First-principles data

InCdRhLi2 (R3m, rhombohedral) by r2SCAN+rVV10 -> density 6.90 g/cm³, energy above competing phases 28 meV/atom, cohesive energy 2.94 eV/atom, states at Fermi level 0.33 per eV per atom
CuSi4P3 (Amm2, orthorhombic) by HSE06 -> calculated least direct gap 0.20 eV
Tl4Mg5Gd3 (P2/m, monoclinic) by LDA -> energy of formation -0.31 eV per atom
RbCdAuSe2 (Cmme) by HSE06 -> calculated least direct gap 2.88 eV
Co4La2Ba2O11 (Cmmm, orthorhombic) by r2SCAN+U -> energy of formation -2.28 eV per atom
Sn2P2S6 (P21/c) by r2SCAN+rVV10 -> energy of formation -0.37 eV per atom
Be2Ni4Mn4P (P4/nmm, tetragonal) by r2SCAN+rVV10 -> energy of formation -0.37 eV per atom
ReFeCe2N6 (P2_1/c, monoclinic) by r²SCAN -> bulk modulus 191 GPa
ferric molybdate (Pbcn, orthorhombic) by a learned potential, at 300 K with vibrations, on a structure that the potential relaxed and DFT didn't -> volume at 300 K with vibrations by a learned potential 16.33 Å³ per atom
lead cyanamide (R3, rhombohedral) by r2SCAN+rVV10 -> mass that the first step takes up as O2 12.9 %
GeCl2F2 (P-43m, cubic) by r2SCAN+D4 -> density 2.28 g/cm³, energy above competing phases 47 meV/atom
NiNpSi2 (Cmcm, orthorhombic) by r²SCAN -> largest atomic moment 3.58 μB, magnetisation 0.00 T, size of the spin polarisation at Fermi level 0.0 %, lead of parallel spins over the best other order -9 meV per magnetic atom [experiment: NiNpSi2 (phase not stated): saturation moment per atom = 0.268 μB (5 K, magnetization)]
LuSBr (P4/nmm) by r2SCAN+rVV10 -> net moment 0.00 μB per atom
Ni2GdLa (Amm2, orthorhombic) by r²SCAN -> net moment 1.86 μB per atom
CdZnNCl (Pmm2) by r²SCAN -> net moment 0.00 μB per atom
Li7N2F (R3m) by HSE06 -> calculated least direct gap 1.61 eV, density 1.63 g/cm³, energy above competing phases 101 meV/atom